compound; space group; functional; remark; result
Ca2Pd4SiGeP2; Amm2; vdW-DF-cx; doubtful: it includes the strain energy of another functional's geometry; formation enthalpy -0.85 eV per atom
Rb2HfCl2I4; C2/m; r²SCAN+SOC; -; V/N 38.6 Å³ per atom
Mn; R-3m; PBEsol+DMFT; -; "maximum long-time d-shell magnetic moment in the paramagnetic phase 0.516 μ_B; maximum instantaneous local moment of a d shell 2.084 μ_B; mass enhancement factor 1.605"
YTi2N3; P-3m1; GGA-PBEsol; -; "elastic constant C33 459.9 GPa; elastic constant C44 187.7 GPa; ν_VRH 0.228; polycrystalline P-wave velocity 8.891 km/s; transverse sound velocity vt of the polycrystalline aggregate 5.278 km/s; elastic-constant Debye temperature TD 790.0 K"
CdHgSe2; R3m; PET-MAD-S 1.6 (machine-learned potential); -; V/N 29.3 Å³ per atom
TaMo5; P2/m; r²SCAN; -; density of electronic states g(E) within roughly 0.2 eV on either side of the Fermi level 0.474 states/eV per atom
CaLiAuAl; Cmc21; HSEsol; -; calculated Eg 0.00 eV
LiTi2Ir3; P4/mmm; r²SCAN; without LO-TO splitting; highest optical phonon frequency at Γ 544 cm⁻¹